Experiment gives Ti (P63/mmc) a shear modulus of 45 GPa and a Young's modulus of 107 GPa (>99% pure). According to LDA, Ti (titanium) (space group Fm-3m, no. 225) has a density of states N(E) averaged over approximately EF ± 0.2 eV of 1.575 states/eV per atom, an average electron speed at the Fermi level of 3.776 10⁵ m/s, a Hill shear modulus of 30.06 GPa, a Hill-averaged Young's modulus of 83.47 GPa, a c11 of 140.8 GPa and a c12 of 116.3 GPa.

At the HSE06@PBE level, Al2 Ga1 In1 O6 (space group R3, no. 146) (+3% uniaxial strain along [11-20], other dimensions held) shows a calculated electronic band gap of 4.19 eV.